DFT results

crystal	space group	case	theory	remark	result
supported W_5 cluster on bare c-TaN(100) with a distorted substrate	-	unreacted with the surface	PBEsol	the same calculation in r2SCAN+rVV10 missed its lab check; rests on an intact structure that is metastable against reacting with the surface; a soft, vacancy-free slab, unlike the real crystal	energy of the heaped or upright form less the flat-lying form -0.76 eV
Cu₂O(100) with 5.6 bridging OH per 100 Å² (model for the native oxide on copper)	-	MoCl5 adsorbed on a full inhibitor layer of acetylacetone (enol) (bound by Hacac + OH* → C5H7O2* + H2O; 2.8 per nm²), less one molecule per cell,, 1.43 nm² cell	rev-vdW-DF2//r²SCAN+rVV10	not checked against measurements	adsorption energy for molecular (undissociated) adsorption, negative if favourable -1.82 eV
an isolated pair of neutral Xe and Lu atoms	-	lowest electronic state found, relative to the separate atoms	scalar-relativistic CCSD(T)	not checked against measurements; less sure, as one determinant describes the pair poorly	two-body interaction energy at 3 Å separation 0.428 eV; two-body interaction energy at 3.25 Å separation 0.218 eV; two-body interaction energy at 3.5 Å separation 0.111 eV; two-body interaction energy at 3.75 Å separation 0.052 eV
wurtzite GaN	P6₃mc	cobalt replacing gallium, in its lowest form at each charge	DD-r²SCAN	not checked against measurements	algebraically smallest eigenvalue of Pij, the elastic dipole tensor, in the +1 charge state with EF at the valence-band edge (positive if the crystal expands) -2.1 eV; median eigenvalue of Pij for q = +1 and EF = Ev (positive = lattice expansion) 1.0 eV; P_max(q = +1, EF = E_VBM), largest eigenvalue of the elastic dipole tensor (positive = expansion) 1.0 eV
CH₂CNHCH₂(a) → CH₂CNHCH(a) + H(a) on the Co(0001) facet	-	-	rev-vdW-DF2	this method missed its lab check	reaction barrier measured from the adsorbed reactant 0.41 eV
amorphous mixed oxide of indium, gallium and zinc in the atomic proportions 10:1:1	-	O atom (bonded to 2 In and 1 Ga; 2.41 Å from the defect) at interstitial H (charge +1; as a hydroxyl; nearest metals In at 2.6 Å, In at 2.7 Å, In at 2.7 Å, Ga at 2.9 Å and In at 3.0 Å)	r2SCAN	not checked against measurements; a learned potential made the glass; without the cell's charged background, about 0.2 eV higher per unit of positive charge; with the core hole its sign may differ	initial-state ΔBE(O 1s) vs. the O mean in the defect-free film -0.33 eV; O 1s BE shift (initial state only, same atom, defective minus pristine) 0.17 eV
Ge₄Se₃S	P1̄	chlorine replacing selenium, an ordered alloy, on the 2i site with 3 Ge neighbours at a mean 2.56 Å, with the pure elements as reservoirs	r²SCAN+rVV10 with HSE06 band edges	not checked against measurements	defect formation energy at mid-gap -0.16 eV; defect charge state q (EF at midgap) 1 e
InAs (space group F-43m) doped with Al to 1.1×10²¹ cm⁻³ (6.25% substitution of In)	-	periodic array of neutral dopants, at the undoped r2SCAN+rVV10 lattice, no spin-orbit coupling	TASK on r²SCAN geometries	not checked against measurements	VBM shift upon doping, with host-core alignment -0.045 eV; spectral weight retained by the valence band edge 97 %; Al contribution to the valence band maximum 0.6 %; EC(doped) − EC(undoped) with the host cores aligned 0.043 eV; retained spectral weight at the conduction band minimum (CBM) 100 %; Al character at the bottom of the conduction band 2.0 %
C-type Y₂O₃	-	silicon replacing yttrium, charge -1, C1 symmetry, local vibrational mode: the 3rd highest of 3	HSE06 at r²SCAN's lattice	its lab check passed, but had no case like this	vibrational frequency in the harmonic approximation 710 1/cm
AlH2Cp adsorbed on Al-terminated Al3Ta(110)	-	-	detailed balance with unit sticking on optB88-vdW//rev-vdW-DF2	the same calculation in rev-vdW-DF2 missed its lab check on binding energies	log10 of the rate constant for desorption in s⁻¹ at 200 °C -7.1; log10 of the rate constant for desorption in s⁻¹ at 300 °C -2.7; log10 of the rate constant for desorption in s⁻¹ at 400 °C 0.4
bare TiN(100)	-	reaction Ru(EtCp)(dmpd) → Ru(dmpd)* + EtCp* (Ru(EtCp)(dmpd) = (2,4-dimethylpentadienyl)(ethylcyclopentadienyl)ruthenium) at a full inhibitor layer of pyridine (bound by pyridine → C5H4N* + ½ H2; 4.5 per nm²), less one molecule per cell,, 1.78 nm² cell	r²SCAN+rVV10	not checked against measurements; from a constrained structure, not a true saddle	saddle-point energy relative to the isolated reactants 5.63 eV; ΔETS = ETS(with inhibitor) − ETS(without inhibitor), best site on each surface 5.36 eV
the gas-phase dissociation B(SH)2 → B(SH) + SH	-	-	B2GP-PLYP-D3(BJ)//ωB97X-D3(BJ)	not checked against measurements	bond dissociation energy at 0 K 3.51 eV
amorphous HfO₂ with 6.7 OH/nm²	-	reaction O-H* + Hf(MeCp)2Me(OMe) → O-Hf(MeCp)2Me* + MeOH (Hf(MeCp)2Me(OMe) = methoxo(methyl)bis(methylcyclopentadienyl)hafnium) at a full inhibitor layer of (dimethylamino)trimethylsilane (bound by SiMe3(NMe2) + H* → SiC3H9* + C2H7N; 2.5 per nm²), 1.19 nm² cell, gas at 10 Pa	transition-state theory on HSE06-D3(BJ)//r²SCAN+rVV10	not checked against measurements; a surface atom is drawn up, over an unknown barrier; an unconfirmed saddle; one patch of a glass that a learned potential made; with estimated vibrations	log₁₀ of the net reaction rate per surface site (s⁻¹) at 150 °C, side reactions ignored -22.2; log₁₀ of the net reaction rate per surface site (s⁻¹) at 250 °C, side reactions ignored -18.7; log₁₀ of the net reaction rate per surface site (s⁻¹) at 350 °C, side reactions ignored -16.4
wurtzite AlN	P6₃mc	germanium replacing nitrogen, charge +2, spin 3/2, about C3v symmetry, nucleus: N with 4 Al at 1.84 to 1.91 Å, 3.17 Å from the atom with the most spin, mean of 6 alike	HSE06	-	p-orbital spin population in the atom's PAW sphere 0.045 electrons
the gas-phase dissociative electron attachment e⁻ + Ga(OiPr) → Ga⁻ + OiPr	-	-	r²SCAN-D4//ωB97X-D3(BJ)	not checked against measurements; an atom's spin-orbit lowering may be too small	0 K thermochemical limit for the reaction 3.61 eV
F-terminated m-ZrO₂(1̄11) (18.0 F nm⁻²)	-	reaction Zr* + 4 F* + PMe3(g) → Zr vacancy + ZrF4(PMe3)(g) at a top Zr atom (originally bonded to already come out onto the surface, 6.4 Å from its site, and has 6 F), in a rebuilt form of the surface, 1.33 nm² cell	ωB97M-V//r²SCAN+rVV10	not checked against measurements; the surface has many rebuilt forms, and lower ones may exist; the surface is metastable, as it has a lower form	total reaction energy per atom removed 1.67 eV
CH₃(a) → CH₂(a) + H(a) on the Rh(211) facet	-	-	rev-vdW-DF2	-	C-H bond length in the transition state (breaking bond) 1.68 Å; imaginary frequency of the transition state (magnitude, rigid slab) 766 1/cm; q_Bader(ads) at the TS -0.18 e; zero-point vibrational energy correction to the forward reaction barrier -0.11 eV
vacant O site near the boundary between non-crystalline HfO₂ and non-crystalline In₂O₃	-	1.3 Å into the amorphous In2O3 from interface 1, total charge +2, reaction: H in the O vacancy + H on a nearby anion → the vacancy + H2	HISS	one path at one site in one model; the reactants have a lower arrangement; not checked against measurements	activation energy of the forward reaction 0.67 eV; EFS − EIS 0.33 eV
2H-phase WSe₂ (P63/mmc) with 4.17% Re-for-W substitution (dopant concentration 6.7×10²⁰ cm⁻³)	-	bulk layered crystal, periodic array of neutral dopants, at the undoped r2SCAN+rVV10 lattice, site symmetry mm2, no spin-orbit coupling	r²SCAN on r²SCAN+rVV10 geometries	not checked against measurements; another form is close in energy, and other methods may prefer it	magnetic moment per dopant atom 0.96 μB; local spin moment m_Re 0.44 μB; moment carried by the atoms neighbouring rhenium 0.07 μB
amorphous mixed oxide of indium, gallium and zinc in the atomic proportions 2:1:3	-	Ga atom (bonded to 3 O; to 4 O without the defect; 1.34 Å from the defect) at an O vacancy holding one H (charge -1; as H on metal; the missing O was bonded to 1 In, 2 Ga and 1 Zn; nearest metals Ga at 1.3 Å, In at 1.7 Å, Zn at 2.7 Å, Ga at 3.1 Å and Zn at 3.3 Å)	r2SCAN	such values missed their lab check; a learned potential made the glass; metals trap two of the electrons, and in HSE06 such forms are almost never as stable as charge +1	gallium-71 quadrupolar coupling C_Q 17.4 MHz; quadrupolar asymmetry parameter ηQ 0.85
isolated Y⁰–Re⁰ atom pair	-	lowest electronic state found, spin-unrestricted	scalar-relativistic r²SCAN	spin-contaminated, so the true ground state's may differ	net number of unpaired spins at a separation of 2 Å 2; net number of unpaired spins at a separation of 2.2 Å 2
bare Mo(110)	-	reaction MoO2Cl2 → MoO2Cl* + Cl* at a full inhibitor layer of N,N-dimethylaniline (bound by PhNMe2 → C8H10N* + ½ H2; 2.0 per nm²), 1.54 nm² cell	rev-vdW-DF2//r²SCAN+rVV10	not checked against measurements; a higher saddle may lie on the way; from a constrained structure, not a true saddle	saddle-point energy relative to the isolated reactants -1.58 eV; activation barrier relative to the adsorbed state 1.07 eV
model 2 of the amorphous HfO₂/amorphous SiO₂ heterostructure	-	O atom (bonded to 2 Si at 1.59 to 1.65 Å with an angle of 161°; 0.8 Å into the amorphous SiO2 from the interface) in a stack	HSE06	one small model of the interface	ground-state intrinsic atomic orbital (IAO) charge on the oxygen atom -0.92 e
bare NiSi(010), in the setting Pnma, whose b is the shortest axis	-	surface Si atom (bonded to 2 Ni and 2 Si, and to O of the adsorbate; 0.4 Å above the adsorbate-free surface's top heavy atom) beside intact adsorbed NO, coverage 0.89 per nm²	r²SCAN ΔSCF on r²SCAN+rVV10 geometries	its lab check passed, but had no case like this; the thin slab distorts; the surface is metastable, as it has a lower form; at best metastable, as a reacted form is lower	Fermi-referenced Si 2p3/2 XPS binding energy calibrated to a single measured peak 99.83 eV; Si 2p3/2 binding energy shift relative to the substrate peak 0.26 eV; Si 2p3/2 core-level shift excluding final-state screening, relative to the same line of the substrate 0.22 eV; final-state component of the Si 2p3/2 CLS (referenced to the substrate line) 0.04 eV